ordered Ba₀.₅Sr₀.₅ZrO₃ (Amm2)
functional: DFT (LDA)
mean electron mass: 0.50 electron masses

ferruccite (sodium borofluoride) (Cmcm), applied [010]–[001] shear of +1.2%
functional: DFT (PBEsol)
mean electron mass: 0.64 electron masses

ordered W₀.₂₅Mo₀.₇₅O₃, two-dimensional crystal, +1% in-plane biaxial strain
functional: GLLB-SC
mean electron mass: 0.73 electron masses

SnGe2SiO8 (C2)
functional: DFT (PBEsol)
mean electron mass: 0.53 electron masses

Ga₆TeSe₂S₃, two-dimensional crystal, uniaxial Δa/a0 = +1.6% at fixed transverse dimensions, with a the shortest lattice vector
functional: DFT (r2SCAN)
mean electron mass: 0.20 electron masses

aluminium trifluoride (R-3c), at the lattice parameters of RhF₃
functional: DFT (PBE)
mean electron mass: 0.54 electron masses

Pb₃WO₅BrCl (Cmcm), (010) in-plane biaxial strain of -1%
functional: DFT (r2SCAN)
remark: doubtful
mean electron mass: 1.76 electron masses

Si₂C₃ (I-4m2), ε_[001] = +2.4%, uniaxial
functional: DFT (LDA)
mean electron mass: 0.37 electron masses

ordered Ba₀.₅Sr₀.₅HfO₃ (P4/mmm)
functional: LDA+U
mean electron mass: 0.45 electron masses

GeSi3 (R3m), +1.2% uniaxial strain along [0001]
functional: DFT (PBEsol)
remark: doubtful: the k-points may have missed a band edge, or a crossing of bands
mean electron mass: 0.26 electron masses

ordered Cd₂Sn₀.₅Si₀.₅O₄ (C2/m)
functional: DFT (PBEsol)
mean electron mass: 0.18 electron masses

ordered Mg₀.₅Cd₀.₂₅Zn₀.₂₅O (Pm), (001) plane strained biaxially by +1.6%, remaining dimensions unchanged
functional: revPBE+D3(BJ)
mean electron mass: 0.25 electron masses

SnO2 (P42/nmc)
functional: DFT (PBEsol)
mean electron mass: 0.13 electron masses
measured: SnO2 (P42/mnm): electron mass 0.3 m_e (density-of-states)

KLaHf2O6 (P4/mmm)
functional: DFT (PBEsol)
mean electron mass: 0.56 electron masses

silicon(IV) oxide (Cc), -3.6% [010] uniaxial strain, lateral dimensions fixed
functional: DFT (PBEsol)
mean electron mass: 0.55 electron masses
measured: SiO2 (amorphous): electron mass 0.5 m_e (film, tunnelling effective mass, thermally grown thin oxide, Fowler-Nordheim tunnelling)

BaSnHf2O6 (P4/mmm)
functional: MS2
remark: doubtful
mean electron mass: 0.80 electron masses

CaPbHfTiO₆ (Pm), pressure: 6 GPa
functional: DFT (PBEsol)
remark: doubtful: the cells may differ in a second way, such as a distortion that only some of them made, so their differences needn't come from the stated change
mean electron mass: 0.81 electron masses

GaTaAs₂Br₂ (Pm)
functional: rev-vdW-DF2
remark: doubtful
mean electron mass: 0.87 electron masses

ordered Ga₀.₅Al₀.₅N (P3m1), (0001) in-plane biaxial strain of +1.5%
functional: revPBE+D3(BJ)
mean electron mass: 0.24 electron masses

Al₃AsSb₂ (P3m1), (10-10) plane strained biaxially by -3%, remaining dimensions unchanged
functional: revTPSS
remark: doubtful
mean electron mass: 0.15 electron masses

Pb₂WTeO₈ (I-4), at the lattice parameters of Ba₂WTeO₈
functional: DFT (PBE)
mean electron mass: 1.35 electron masses

Ag₅Ti₂F₁₃ (C2/m), (001) in-plane biaxial strain of +0.5%
functional: DFT (PBE)
mean electron mass: 1.43 electron masses

Ga3Al2BN6 (P3m1)
functional: DFT (r2SCAN)
mean electron mass: 0.28 electron masses

Sr3HfZr2O9 (P4/mmm), +2% uniaxial strain along [001]
functional: revTPSS
mean electron mass: 0.50 electron masses

Na₃WN₃ (Cc), (010) in-plane biaxial strain of +1.5%
functional: DFT (PBE)
mean electron mass: 0.75 electron masses

ordered In₀.₅Ga₀.₅N (P3m1), ε_[1-100] = +1.5%, uniaxial
functional: DFT (PBEsol)
remark: doubtful: the gap is so narrow that the bands may be inverted
mean electron mass: 0.05 electron masses

SnGe4SeTe4 (Cm), -3% biaxial strain in the (100) plane
functional: rVV10
mean electron mass: 0.18 electron masses

ordered W₀.₅Mo₀.₅SSe (P-6m2)
functional: DFT (LDA)
mean electron mass: 0.49 electron masses

rosiaite-type strontium metaantimonate
functional: MS2
mean electron mass: 0.40 electron masses

Pb₃HfTi₂O₉ (Cmmm)
functional: DFT (PBEsol)
mean electron mass: 0.71 electron masses

ordered Na₀.₅Li₀.₅NbO₃ (R3), ε_[0001] = +1.5%, uniaxial
functional: DFT (LDA)
remark: doubtful: the result may have an error that comes from the set-up or the analysis
mean electron mass: 1.28 electron masses

ordered Ga₀.₅Al₀.₅P (R3m)
functional: GLLB-SC
mean electron mass: 0.33 electron masses